ErAu/c-BN (001) stack / r2SCAN with HSE06 band edges (remark: this method failed its lab check; 4f levels left out) / E$_c$ − E$_F$ at the interface 3.13 eV / E$_F$ − E$_v$ at the interface 2.65 eV